DFT results

harmonic transition-state theory on RPBE//rev-vdW-DF2 run on Ru(acac)(CO)₂* → Ru(CO)₂* + acac* on Ru(0001), acac: acetylacetonate finished: log₁₀ of the forward rate constant kf (s⁻¹) at 200 °C = 5.8, log₁₀ of the forward rate constant kf (s⁻¹) at 300 °C = 7.3, log₁₀ of the forward rate constant kf (s⁻¹) at 400 °C = 8.3, log10 of the site-normalized backward rate constant in s⁻¹ at unit coverages, 300 °C = 9.7
harmonic transition-state theory on optB88-vdW//rev-vdW-DF2 run on reaction MoH(EtCp)* → Mo(EtCp)* + H* on Mo(110) (remark: the same calculation in rev-vdW-DF2 missed its lab check on barriers) finished: log₁₀ of the forward rate constant kf (s⁻¹) at 200 °C = 9.2, log₁₀ of the forward rate constant kf (s⁻¹) at 300 °C = 10.1, log₁₀ of the forward rate constant kf (s⁻¹) at 400 °C = 10.7, log10 of the site-normalized backward rate constant in s⁻¹ at unit coverages, 300 °C = 10.5